DFT results

LDA gives NaSrScF6 (space group P312) a formation energy of -3.9 eV per atom.
r2SCAN gives HfMgO5Si (space group C2/c) a volumetric mass density of 5.057 g/cm3, an average nearest-neighbor distance of 1.748 angstrom, a cell parameter a of 7.569 angstrom, a lattice constant b of 8.250 angstrom, a unit-cell parameter c of 7.434 angstrom and a conventional unit cell angle β of 118.4 degrees.